Calculated properties

DD-PBE0 on HSE06 geometries gives zirconium at the hafnium position paired with tantalum at the hafnium position in m-hafnium oxide (charge 0, spin 1/2, about C1 symmetry, nucleus: Hf with 7 O at 2.05 to 2.25 Å, 4.04 Å from the atom with the most spin) a Voronoi atomic spin population ρ of 0.006 electrons. r2SCAN+rVV10 gives ZrO₂:(V,N) in the polar Pca2₁ phase, 3.12% cation-site V and 1.56% anion-site N (fully relaxed, single Zr₃₁VO₆₃N SQS) (remark: not checked against measurements) a Hill bulk modulus, BH of 199 GPa and a Hill average of the shear modulus, μH of 104 GPa. DFT (r2SCAN) predicts that an interstitial beryllium atom paired with indium at the gallium position in wurtzite gallium nitride in P6₃mc (charge +2, Cs symmetry, local vibrational mode: the 3rd highest of 5, in a phonon gap) has a proportion of the vibrational mode's kinetic energy localised on the beryllium of the defect of 0.45, a normalized kinetic energy distribution (KED) weight in the mode for a neighboring N atom 1.63 Å away from the defect's Be of 0.12, a normalized kinetic energy distribution (KED) weight in the mode for a neighboring N atom 1.68 Å away from the defect's Be of 0.09, a normalized kinetic energy distribution (KED) weight in the mode for a neighboring N atom 1.67 Å away from the defect's Be of 0.08, a fractional contribution to the mode kinetic energy from a Ga neighbour 2.24 Å away from the Be of the defect of 0.04 and a kinetic energy fraction of the mode localized on the larger contributor of the 2 Ga neighbors at 2.28 Å from the defect Be of 0.04. HSE06 ΔSCF on r2SCAN+rVV10 geometries predicts that an N atom (in C8H25HfN4; bonded to H, 2 C and Hf) of reacted Hf(NMe2)4 (turned into C8H25HfN4 (with H from the slab, on O)) on Si₀.₅Ge₀.₅(100) slab with one Si-bound OH and one Ge-bound H per dimer, alternating between the two sides of the row (coverage 0.82 × 10¹⁴ cm⁻²) (remark: not checked against measurements; one random arrangement of the alloy; other products may be lower) has a N 1s core-level shift with respect to N bound to 2 C and Hf in gas-phase Hf(NMe2)4 of 1.28 eV. r2SCAN molecular dynamics gives one impact of a neutral 50 eV Ar atom on α-quartz SiO₂(0001) with 9.7 geminal silanols per nm² after substituting F for 6.3 OH per nm² (normal incidence, impact parameter 0.42 Å to a topmost F and 1.70 Å to H at 0.1 Å below the top, T = 0 K, at maximum force on the projectile) (remark: the total energy wasn't well conserved; one trajectory, not a mean) an Ek(projectile) of 23.31 eV. DFT (r2SCAN) gives a Zn atom (bonded to 4 O; 3.67 Å from the defect) at interstitial H (charge -1; as a hydroxyl; nearest metals Ga at 2.4 Å, Ga at 2.5 Å, In at 3.1 Å, Ga at 3.3 Å and Ga at 3.3 Å) in a-InGaZnO (In:Ga:Zn = 1:2:1) (remark: such values missed their lab check; a learned potential made the glass; metals trap two of the electrons, and in HSE06 such forms are almost never as stable as charge +1; includes a lasting rearrangement of the glass) a C_Q(⁶⁷Zn) of 22.7 MHz and a ηQ of 0.39. binary-encounter-Bethe (BEB) theory on G0W0 levels//ωB97X-D3(BJ) gives gaseous In(acac)3 (name: tris(acetylacetonato)indium) (remark: not checked against measurements) an E(σ_max) for electron-impact ionization of 80 eV. PBEsol on HSE06 geometries gives silicon on the carbon site paired with boron at the carbon position in 4H-silicon carbide in P6₃mc (4H polytype, charge 0, spin 1/2, on the quasi-cubic site of C and the quasi-cubic site of C, about C1 symmetry, nucleus: Si with 4 C at 1.88 to 1.89 Å, 4.78 Å from the atom with the most spin) a Voronoi atomic spin population ρ of 0.011 electrons.